Q: What does PBEsol give for the (0 0 1) face of calcium magnesium oxide (Ca$_{2}$MgO$_{3}$) [Immm] (thickness t = 9.8 Å)?
A: The calculated band gap is 2.2 eV.